InGaS2, free-standing 2D crystal by r2SCAN+D4 (remark: doubtful) -> ionization potential 6.8 eV